DFT results

DFT-r2SCAN gives NaCl(001) surface (film thickness 11.2 Å) a surface energy of 0.2 J/m². When the (001) surface of NaCl (Fm-3m) is measured, the surface energy is 0.3 J/m² ((001) face, extrapolated to 0 K, cleavage or contact angle).
DFT (LDA) predicts that Sb2O2BrI in P4mm, tetragonal (remark: doubtful) has a hole mass (harmonic mean over directions) of 0.604 m_e.
PW91 predicts that P substituting for C (site 3 of 5) in SnSi4C5 in P3m1 (1 in 15) (remark: doubtful) has a net spin moment of the cell of 0.202 μB and a largest spin moment on one atom of 0.025 μB.
DFT-PBE predicts that a neutral Mg vacancy (site 1 of 2) in MgZn3O4 in Cm (32-atom cell) has a mean outward shift of the defect site's first shell of neighbours of 0.204 Å and a largest shift of a host atom of 0.229 Å.
DFT (LDA) predicts that the (100) surface of TaNbN2 in Imm2 (7.3 Å film) has a surface energy of 3.5 J/m².
rVV10 predicts that the (11-20) surface of MoRu in P-6m2 (9.6 Å film) has a density of states within about 0.2 eV of the Fermi level of 1.026 states/eV per atom.
r2SCAN+D3(BJ) predicts that a two-dimensional structure of ZrSn2S6 in C2/m, monoclinic (1 ML) has an ionization potential of 7.0 eV.
r2SCAN+D3(BJ) gives a sheet of TiSnSSe3 in Pm (1 layer) (remark: doubtful) a work function of 5.9 eV.
PBE+D3(BJ) predicts that TeSeO6 in C2, monoclinic has a static dielectric constant of 8.
HSE06@PBE gives GeSiO4 in P-421m, tetragonal a calculated band gap of 4.8 eV.
PBE+D3(BJ) gives HfZr3P4I4 in P3m1, trigonal a mean electronic relative permittivity of 12.23 and a long-wavelength refractive index (mean over directions) of 3.497.
SevenNet-l3i5+D3(BJ) (machine-learned potential) gives YOI in P4/nmm, tetragonal a volume of 23 Å³ per atom.
DFT-PBEsol gives a (111) thin film of Pd (approx. thickness 9 Å, Ag instead of the outermost Pd) a work function of 4.8 eV.
PBE+D3(BJ) predicts that Ta2Se5 in Pmmn has a formation energy of -0.3 eV per atom.
DFT-PBE predicts that the (11-20) surface of TlBiS2 in R-3m (4.2 Å film) has an ionization potential of 5.0 eV.
r2SCAN+D3(BJ) predicts that Al4MgZnO8 in F-43m has a mean electron effective mass of 0.37 electron masses.
DFT (LDA) predicts that a two-dimensional structure of PbSnO2 in P4mm, tetragonal (1 ML) has a calculated smallest direct gap of 2.812 eV.
PBE+D3(BJ) gives As incorporated on the Te sublattice (As_Te) (next to 3 W) in NbWS2Te2 in P3m1, trigonal (site fraction 1/8) a lattice constant a of 3.385 Å, a lattice constant c of 12.74 Å, a mean distance from the doped site to its 3 nearest neighbours of 2.587 Å and a change in volume per atom of -1.513 %.
DFT-PBE predicts that Cu incorporated on the Zn sublattice (Cu_Zn) in SrZn2Sb2 in P-3m1, trigonal (site fraction 1/12) (remark: doubtful) has a density of states within about 0.4 eV of the Fermi level of 0.137 states/eV per atom.
WC predicts that F incorporated on the O sublattice (F_O) (next to 2 Ta and 1 Y) in YScTa2O8 in P2, monoclinic (6.25% F doping) has a net spin moment of the cell of 1 μB and a largest spin moment on one atom of 0.436 μB.
rev-vdW-DF2 gives SnGe in F-43m, cubic a density of states within about 0.4 eV of the Fermi level of 0.084 states/eV per atom.
revPBE+D3(BJ) gives rock-salt GaN(001) surface in Fm-3m, cubic (film thickness 8.5 Å) a surface energy of 1.6 J/m².
DFT-PBEsol gives IrMoO5 in Pm, monoclinic a volume of 13 Å³ per atom.
DFT-HSE06 gives K3ZnH5 in I4/mcm, tetragonal a calculated widest gap near the Fermi level of 4.831 eV and a calculated gap between filled and empty levels of 4.831 eV.